With r2SCAN+rVV10, we obtain for the reaction [C2H3O2]* + CoCp(CO)2 → [C2H3O2]Co(C5H5)(CO)* + CO (CoCp(CO)2 = dicarbonyl(cyclopentadienyl)cobalt) at a full inhibitor layer of acetic acid (bound by AcOH + OH* → C2H3O2* + H2O; 3.4 per nm²) on amorphous SiO2 surface bearing 4.1 OH groups per nm² (lateral cell area: 1.45 nm²) (remark: an unconfirmed saddle; one patch of a glass that a learned potential made; the slab has a lower form) an atoms-in-molecules (AIM) charge of the reacting O atom at the transition state of -1.23 e, an atoms-in-molecules (AIM) charge of the reacting Co atom at the transition state of 0.83 e and an atoms-in-molecules (AIM) charge of the reacting C atom at the transition state of 1.01 e.

With r2SCAN+rVV10, we obtain for the reaction Hf(NMe2)4 → HfC8H24N4(H)* (in which the surface's O-H bond parts, with what it took from the surface in brackets; Hf(NMe2)4 = tetrakis(dimethylamido)hafnium) at a full inhibitor layer of (3-aminopropyl)triethoxysilane (bound by APTES + H* → SiC7H18NO2* + C2H6O; 1.7 per nm²) on amorphous HfO2 surface bearing 6.7 OH groups per nm² (lateral cell area: 1.19 nm²) (remark: one patch of a glass that a learned potential made) an atoms-in-molecules (AIM) charge of the reacting O atom at the transition state of -1.33 e, an atoms-in-molecules (AIM) charge of the reacting H atom at the transition state of 0.57 e and an atoms-in-molecules (AIM) charge of the reacting N atom at the transition state of -1.21 e.

Calculations on the reaction WF6 → WF5* + F* at a full inhibitor layer of (dimethylamino)trimethylsilane (bound by SiMe3(NMe2) + H* → SiC3H9* + C2H7N; 2.7 per nm²) on amorphous Al2O3 surface bearing 7.2 OH groups per nm² (lateral cell area: 1.11 nm²) with r2SCAN+rVV10 (remark: one patch of a glass that a learned potential made; the slab has a lower form) yield an atoms-in-molecules (AIM) charge of the reacting O atom at the transition state of -1.52 e, an atoms-in-molecules (AIM) charge of the reacting Al atom at the transition state of 2.61 e, an atoms-in-molecules (AIM) charge of the reacting W atom at the transition state of 3.44 e and an atoms-in-molecules (AIM) charge of the reacting F atom at the transition state of -0.77 e.

Calculations on the reaction Ru(dmbd)(CO)3 → Ru(dmbd)(CO)2* + CO (Ru(dmbd)(CO)3 = tricarbonyl(2,3-dimethylbutadiene)ruthenium) on La2O3(0001) (hexagonal, hydroxylated, 10.0 OH/nm²) (lateral cell area: 1.20 nm²) with r2SCAN+rVV10 (remark: the slab has a lower form; the surface has many forms, and lower ones may exist) yield an atoms-in-molecules (AIM) charge of the reacting O atom at the transition state of -1.25 e, an atoms-in-molecules (AIM) charge of the reacting Ru atom at the transition state of 0.88 e and an atoms-in-molecules (AIM) charge of the reacting C atom at the transition state of 1.07 e.

Calculations on the reaction Mo(CO)5* + H2 → Mo(CO)5(H2) (which leaves the surface) on wurtzite CoO(0001) with 5.7 bridging OH per nm² (a model of cobalt's native oxide), carrying the product of Mo(CO)6 → Mo(CO)5* + CO (lateral cell area: 1.40 nm²) with r2SCAN+rVV10 yield an atoms-in-molecules (AIM) charge of the reacting O atom at the transition state of -1.24 e and an atoms-in-molecules (AIM) charge of the reacting Mo atom at the transition state of 1.42 e.

Calculations on the reaction [C4H7O]* + Mo(CO)6 → [C4H7O]Mo(CO)5* + CO at a full inhibitor layer of butanal (bound by butanal → C4H7O* + ½ H2; 5.6 per nm²), less one molecule per cell, on bare (100) face of TiN (lateral cell area: 1.78 nm²) with r2SCAN+rVV10 (remark: an unconfirmed saddle) yield an atoms-in-molecules (AIM) charge of the reacting O atom at the transition state of -1.24 e, an atoms-in-molecules (AIM) charge of the reacting Mo atom at the transition state of 1.43 e and an atoms-in-molecules (AIM) charge of the reacting C atom at the transition state of 1.19 e.

Calculations on the reaction C4H12NOSi* + H2 → C4H13NOSi + H* at a full inhibitor layer of bis(dimethylamino)dimethylsilane (bound by SiMe2(NMe2)2 + H* → SiC4H12N* + C2H7N; 2.0 per nm²) on amorphous MoO3 with 4.1 OH per nm² (a model of molybdenum's native oxide) (1.46 nm² cell) with r2SCAN+rVV10 (remark: one patch of a glass that a learned potential made) yield an atoms-in-molecules (AIM) charge of the reacting O atom at the transition state of -1.34 e and an atoms-in-molecules (AIM) charge of the reacting Mo atom at the transition state of 2.73 e.

Calculations on the reaction [CHO2]* + Ru(tmm)(CO)3 → [CHO2]Ru(tmm)(CO)2* + CO (Ru(tmm)(CO)3 = tricarbonyl(trimethylenemethane)ruthenium) at a full inhibitor layer of HCOOH (bound by HCOOH → CHO2* + ½ H2; 6.7 per nm²) on bare Cu(111) (1.48 nm² cell) with r2SCAN+rVV10 (remark: an unconfirmed saddle) yield an atoms-in-molecules (AIM) charge of the reacting O atom at the transition state of -1.22 e, an atoms-in-molecules (AIM) charge of the reacting Ru atom at the transition state of 0.91 e and an atoms-in-molecules (AIM) charge of the reacting C atom at the transition state of 1.14 e.

With r2SCAN+rVV10, we obtain for the reaction O-H* + Ru(cymene)(chd) → O-Ru(chd)(cymene·H)* (Ru(cymene)(chd) = (1,3-cyclohexadiene)(p-cymene)ruthenium) on hydroxylated (-111) surface of monoclinic ZrO2, with 4.5 bridging OH groups per nm² (lateral cell area: 1.33 nm²) an atoms-in-molecules (AIM) charge of the reacting O atom at the transition state of -1.27 e, an atoms-in-molecules (AIM) charge of the reacting H atom at the transition state of 0.18 e, an atoms-in-molecules (AIM) charge of the reacting Ru atom at the transition state of 0.76 e and an atoms-in-molecules (AIM) charge of the reacting C atom at the transition state of -0.10 e.